Tl3Cu8Co2S8 (I4/mmm) by r2SCAN → largest local moment 1.99 Bohr magnetons, μ_0M_s 0.00 T, absolute DOS spin polarization at E_F 0.00 %, energy change from FM to the most stable non-FM ordering -31 meV per magnetic atom
hafnium manganese nickel silicide (Hf4Mn5NiSi2) (Amm2) by r2SCAN → largest local moment 2.81 Bohr magnetons, μ_0M_s 0.34 T, absolute DOS spin polarization at E_F 9 %, energy change from FM to the most stable non-FM ordering -47 meV per magnetic atom
lanthanum zinc phosphide (La4Zn5P) (P2/m) by r2SCAN (remark: the magnetic order is undecided) → largest local moment 0.16 Bohr magnetons, μ_0M_s 0.02 T, absolute DOS spin polarization at E_F 4 %
NiSb3O6 (P1) by r2SCAN+U+rVV10 → largest local moment 1.70 Bohr magnetons, μ_0M_s 0.00 T, energy change from FM to the most stable non-FM ordering -1 meV per magnetic atom
ScRe2CoB3 (Cmcm) by r2SCAN → largest local moment 1.00 Bohr magnetons, μ_0M_s 0.18 T, absolute DOS spin polarization at E_F 4 %, energy change from FM to the most stable non-FM ordering 17.4 meV per magnetic atom
lead copper oxide (PbCuO2) (Imma) by r2SCAN+U → largest local moment 0.62 Bohr magnetons, μ_0M_s 0.00 T, energy change from FM to the most stable non-FM ordering -62 meV per magnetic atom
chromium tungsten oxide (CrWO4) (C2/m) by HSE06 → largest local moment 2.42 Bohr magnetons, μ_0M_s 0.00 T, energy change from FM to the most stable non-FM ordering -26 meV per magnetic atom
rutile vanadium(IV) oxide (P4_2/mnm) by r2SCAN+U → largest local moment 0.93 Bohr magnetons, μ_0M_s 0.40 T, absolute DOS spin polarization at E_F 100 %, energy change from FM to the most stable non-FM ordering 33 meV per magnetic atom
strontium nickel ruthenium oxide (Sr4NiRuO8) (Cmmm) by r2SCAN (remark: the magnetic order is undecided) → largest local moment 1.57 Bohr magnetons, μ_0M_s 0.25 T, absolute DOS spin polarization at E_F 100 %, energy change from FM to the most stable non-FM ordering 1 meV per magnetic atom
Ti2MoCr intermetallic (P4/nmm) by r2SCAN (remark: the magnetic order is undecided) → largest local moment 2.76 Bohr magnetons, μ_0M_s 0.00 T, absolute DOS spin polarization at E_F 0.00 %, energy change from FM to the most stable non-FM ordering -329 meV per magnetic atom
CoTiMoS6 (Pm) by r2SCAN+rVV10 → largest local moment 1.13 Bohr magnetons, absolute DOS spin polarization at E_F 50 %
yttrium nickel carbide (YNi2C2) (P4/nmm) by r2SCAN (remark: the magnetic order is undecided) → largest local moment 0.08 Bohr magnetons, μ_0M_s 0.02 T, absolute DOS spin polarization at E_F 22 %, energy change from FM to the most stable non-FM ordering 0.0 meV per magnetic atom
CaCoH3 (Pm-3m) by r2SCAN → largest local moment 1.41 Bohr magnetons, μ_0M_s 0.00 T, energy change from FM to the most stable non-FM ordering -329 meV per magnetic atom
nickel cobalt scandium fluoride (NiCoScF7) (Cc) by r2SCAN+U+rVV10 → largest local moment 2.61 Bohr magnetons, μ_0M_s 0.00 T, energy change from FM to the most stable non-FM ordering -9 meV per magnetic atom
ScCoNi3As4 (R3m) by r2SCAN+rVV10 → largest local moment 2.01 Bohr magnetons, absolute DOS spin polarization at E_F 13 %
nickel molybdenum oxide (NiMo2O6) (Pbcn) by r2SCAN+U → largest local moment 1.68 Bohr magnetons, μ_0M_s 0.00 T, energy change from FM to the most stable non-FM ordering -13 meV per magnetic atom